First-principles data

N on Se's site in free-standing monolayer 2H-WSe2 by rev-vdW-DF2 (remark: not checked against measurements) → ΔHf(q = 0) vs N2 gas and solid Se 1.03 eV
CO substituting for S in freestanding monolayer 2H-MoS2 by r2SCAN+rVV10 (remark: not checked against measurements) → formation energy when neutral (from graphite, O2 gas and α-S) 1.15 eV
free-standing 2H-WS2 monolayer with La at the W site by rev-vdW-DF2 (remark: not checked against measurements) → formation energy when neutral (from double-hcp La and bcc W) 2.44 eV